First-principles data

Crystal  Space group  Method  Result
Nb2Ru6B  Fm-3m  r2SCAN+rVV10, from the Fermi surface  average plasma frequency ω$_{p}$ 4.93 eV
BaIrGa3  Imma  r²SCAN  atomic volume 22.2 Å3/atom